First-principles data

| formula | symmetry | method | E_form [eV atom⁻¹] |
|---|---|---|---|
| K1 O12 V3 Zr2 | R-3c | r2SCAN | -3.0 |
| Ni3 Pb1 Zn3 | Cmcm | r2SCAN | -0.1 |